DFT results

TaNbO5 (Pm), N substituting for O (site 3 of 5), 5% N
functional: DFT-PBEsol
net magnetic moment of the simulation cell (spin only): 1 μB

KMgP (Cmme), H_i^0 center, -4.5% biaxial epitaxial strain on (110) (ordered-phase indexing), 24-atom simulation cell
functional: DFT-r2SCAN
remark: doubtful
net magnetic moment of the simulation cell (spin only): 1 μB

Sr2H3I (P-3m1), V_H^0 center (12-fold site), supercell size: 24 atoms
functional: PBE+D4
remark: doubtful: the moment doesn't fit the electron count, so bands are partly filled on this k-mesh
net magnetic moment of the simulation cell (spin only): 0.852 μB
maximum site-projected spin moment: 0.134 μB

CuV2O6 (P-1), v_O^0 center (site 3 of 3), supercell size: 36 atoms
functional: r2SCAN+D3(BJ)-ATM
net magnetic moment of the simulation cell (spin only): 2 μB
maximum site-projected spin moment: 0.474 μB

CaLaAlO4 (I4mm), Ge_Al center, 1 out of 5
functional: rSCAN
remark: doubtful
net magnetic moment of the simulation cell (spin only): 0.110 μB
maximum site-projected spin moment: 0.013 μB

Mo4S3Te5 (P3m1), P substituting for Te (site 1 of 5), 1 in 15
functional: rev-vdW-DF2
remark: doubtful
net magnetic moment of the simulation cell (spin only): 0.307 μB
maximum site-projected spin moment: 0.061 μB

Mg3ZnF8 (C2/m), Na substituting for Mg (site 2 of 2), 16.7% Na
functional: DFT-PBEsol
net magnetic moment of the simulation cell (spin only): 1 μB
maximum site-projected spin moment: 0.205 μB

ordered PbSe0.25Te0.75 (P4/mmm), Sb_Te center (site 2 of 2), with 8.33% antimony
functional: r2SCAN0
remark: doubtful
net magnetic moment of the simulation cell (spin only): 0.249 μB
maximum site-projected spin moment: 0.066 μB